Compound  Space group  Method  Remark  Calculated E$_g$ [eV]  measured
LiCuO  I4/mmm  r2SCAN+U+rVV10  -  1.89  -
Cu2B2Se3S  C2  DD-r2SCANH with spin-orbit coupling  -  2.36  -
CsTe4  P21/c  HSE06  -  1.07  -
ZnInAsTe  R3m  HSE06  -  1.02  -
MgZn$_7$O$_8$  P3m1  DD-r2SCANH with spin-orbit coupling  -  3.80  -
Sc$_3$Ga$_5$O$_{12}$  Ia-3d  HSE06+D3  -  5.58  -
AgZnInSe3  I-42d  HSE06  -  1.27  -
zincblende magnesium sulfide  -  DD-RSH-CAM  -  5.60  -
CuPt-ordered GaAlAs2  R3m  HSEsol  -  1.74  -
AlTaO$_4$ (aluminum tantalate)  C2/m  r2SCAN0  -  6.97  -
Sr$_2$Zn$_3$O$_5$  Immm  r²SCAN  -  0.99  -
Fe$_3$Si (triiron silicide)  Pm-3m  r²SCAN  -  0.00  Fe3Si (Fm-3m): band gap 0 eV (metallic, no gap)
Ba$_3$Al$_3$N$_5$  P-1  HSE06  -  2.79  -
YInSe$_3$  R3m  DD-r2SCANH with spin-orbit coupling  -  1.67  -
CsSmCdSe3  Cmcm  HSE06  4f levels left out  3.04  band gap 2.45 eV (single crystal, (001) face)
K$_2$TeOF$_4$  Cmcm  HSE06  -  6.41  -
ZrMo$_2$O$_8$ (zirconium molybdate)  C2/m  HSE06  -  4.28  -
Bi4Fe3ScO12  C2  r²SCAN  -  1.78  -
In6MoO12  R-3  DD-r2SCANH with spin-orbit coupling  -  4.21  -
Sr$_3$Bi$_2$O  Pbam  HSE06  without spin-orbit coupling  0.10  -
HgBeSe2  I-42d  HSE06  -  1.89  -
Cr3AlC2  P-6m2  r²SCAN  -  0.00  -
AgZn$_2$GaSe$_4$  I-42m  HSE06  -  1.77  -
kesterite-type CZTS  -  HSE06  -  1.43  -